Computed values

Calculations on BiO4Sb (P2_1/c) with r2SCAN meta-GGA yield an average Bader volume per Bi atom of 17.7 Å3, an average Bader volume per Sb atom of 9.3 Å3 and an average Bader volume per O atom of 13.9 Å3. With r2SCAN meta-GGA, we obtain for CeP2 (P2_1/c) an average Bader volume per Ce atom of 20.2 Å3 and an average Bader volume per P atom of 22.6 Å3. With r²SCAN+U+rVV10, we obtain for Br2ClMnRb (R-3m) an average Bader volume per Rb atom of 29.2 Å3, an average Bader volume per Mn atom of 11.6 Å3, an average Bader volume per Br atom of 36.0 Å3 and an average Bader volume per Cl atom of 31.6 Å3. Calculations on CaO11P2Ta2 (C2/c) with r2SCAN meta-GGA yield an average Bader volume per Ca atom of 11.7 Å3, an average Bader volume per Ta atom of 9.0 Å3, an average Bader volume per P atom of 2.8 Å3 and an average Bader volume per O atom of 15.6 Å3. Calculations on O3PuRb (Pm-3m) with r²SCAN+U yield an average Bader volume per Rb atom of 21.8 Å3, an average Bader volume per Pu atom of 14.7 Å3 and an average Bader volume per O atom of 14.3 Å3. With r2SCAN meta-GGA, we obtain for N6Sc5Y (C2/m) an average Bader volume per Y atom of 11.9 Å3, an average Bader volume per Sc atom of 8.9 Å3 and an average Bader volume per N atom of 14.5 Å3. Calculations on As3Y5 (P6_3/mcm) with r2SCAN meta-GGA yield an average Bader volume per Y atom of 18.3 Å3 and an average Bader volume per As atom of 31.8 Å3. Calculations on PRhTe (P2_13) with r2SCAN meta-GGA yield an average Bader volume per Rh atom of 16.4 Å3, an average Bader volume per P atom of 17.0 Å3 and an average Bader volume per Te atom of 22.4 Å3. With r2SCAN meta-GGA, we obtain for Sr5Al2F16 (Ccce) an average Bader volume per Sr atom of 16.4 Å3, an average Bader volume per Al atom of 3.0 Å3 and an average Bader volume per F atom of 14.4 Å3. With r2SCAN meta-GGA, we obtain for K2Pd3S6U (Fmmm) an average Bader volume per K atom of 22.1 Å3, an average Bader volume per Pd atom of 19.6 Å3, an average Bader volume per U atom of 18.9 Å3 and an average Bader volume per S atom of 28.0 Å3. Calculations on Sc3CO2 (Immm) with r2SCAN meta-GGA yield an average Bader volume per Sc atom of 9.2 Å3, an average Bader volume per C atom of 16.1 Å3 and an average Bader volume per O atom of 12.8 Å3. With r²SCAN+rVV10, we obtain for Rb2STe2V (P-1) an average Bader volume per Rb atom of 30.1 Å3, an average Bader volume per V atom of 11.7 Å3, an average Bader volume per Te atom of 56.6 Å3 and an average Bader volume per S atom of 34.8 Å3. With r2SCAN meta-GGA, we obtain for BaPtGeSi2 (I4mm) an average Bader volume per Ba atom of 23.5 Å3, an average Bader volume per Pt atom of 25.2 Å3, an average Bader volume per Ge atom of 20.8 Å3 and an average Bader volume per Si atom of 16.4 Å3. Calculations on Li4MnO7Si2 (Cc) with r²SCAN+U yield an average Bader volume per Li atom of 3.1 Å3, an average Bader volume per Mn atom of 11.9 Å3, an average Bader volume per Si atom of 2.8 Å3 and an average Bader volume per O atom of 16.3 Å3. With r²SCAN+U, we obtain for F11OV4 (P1) an average Bader volume per V atom of 7.5 Å3, an average Bader volume per O atom of 14.9 Å3 and an average Bader volume per F atom of 14.0 Å3. With r2SCAN meta-GGA, we obtain for Ba2Ga4In3Sn (P-4m2) an average Bader volume per Ba atom of 28.4 Å3, an average Bader volume per In atom of 27.4 Å3, an average Bader volume per Ga atom of 24.2 Å3 and an average Bader volume per Sn atom of 30.1 Å3. Calculations on GaS3Te4Y8 (R-3m) with r²SCAN+rVV10 yield an average Bader volume per Y atom of 16.5 Å3, an average Bader volume per Ga atom of 33.6 Å3, an average Bader volume per Te atom of 39.1 Å3 and an average Bader volume per S atom of 28.5 Å3. With r²SCAN+rVV10, we obtain for AgC2O2 (P2_1/c) an average Bader volume per Ag atom of 19.1 Å3, an average Bader volume per C atom of 6.7 Å3 and an average Bader volume per O atom of 13.3 Å3. Calculations on Hf2CrB6 (P6/mmm) with r2SCAN meta-GGA yield an average Bader volume per Hf atom of 11.2 Å3, an average Bader volume per Cr atom of 9.5 Å3 and an average Bader volume per B atom of 8.7 Å3. Calculations on Fe3IrSi4Sr4 (Pm) with r²SCAN+rVV10 yield an average Bader volume per Sr atom of 25.3 Å3, an average Bader volume per Fe atom of 13.9 Å3, an average Bader volume per Ir atom of 24.4 Å3 and an average Bader volume per Si atom of 29.5 Å3. Calculations on Ti2CuZn3 (Fmmm) with r2SCAN meta-GGA yield an average Bader volume per Ti atom of 11.4 Å3, an average Bader volume per Cu atom of 16.0 Å3 and an average Bader volume per Zn atom of 16.1 Å3. Calculations on Ag2Au5Cu4 (C2/m) with r2SCAN meta-GGA yield an average Bader volume per Cu atom of 11.6 Å3, an average Bader volume per Ag atom of 15.5 Å3 and an average Bader volume per Au atom of 18.3 Å3. Calculations on BaSn2Zn (Cmcm) with r2SCAN meta-GGA yield an average Bader volume per Ba atom of 29.1 Å3, an average Bader volume per Zn atom of 19.6 Å3 and an average Bader volume per Sn atom of 34.0 Å3. Calculations on AsNa2S2 (C2/m) with r2SCAN meta-GGA yield an average Bader volume per Na atom of 10.5 Å3, an average Bader volume per As atom of 21.9 Å3 and an average Bader volume per S atom of 38.6 Å3.